{"formula": "VTi2Si2", "sg": "No. 127", "case": "(100) facet, 9.6-Å-thick slab", "xc": "LDA", "remark": "doubtful", "work function [eV]": 4.28}
{"formula": "La6NSe3S2", "sg": "No. 12", "case": "(010) facet, 6.1-Å-thick slab", "xc": "GGA-PBEsol", "work function [eV]": 2.86}
{"formula": "Au4LaBa", "sg": "No. 119", "case": "(100) facet, 4.2-Å-thick slab", "xc": "HSE06", "work function [eV]": 3.25}
{"formula": "Zr4Hf2Sc", "sg": "No. 166", "case": "(0001) facet, 17.9-Å-thick slab", "xc": "r²SCAN+SOC", "work function [eV]": 4.37}
{"formula": "NiSbTe", "sg": "No. 198", "case": "(001) facet, 9.4-Å-thick slab", "xc": "LDA", "work function [eV]": 4.70}
{"formula": "CuPt3Sc3Ge2", "sg": "No. 189", "case": "(10-10) facet, 17.0-Å-thick slab", "xc": "HSE06", "work function [eV]": 3.96}
{"formula": "Ca4Ga2N", "sg": "I41/amd", "case": "(110) surface, 8.4 Å film", "xc": "WC", "work function [eV]": 1.77}
{"formula": "Pb2SSe", "sg": "No. 141", "case": "(110) facet, 6.4-Å-thick slab", "xc": "LAK", "work function [eV]": 4.37}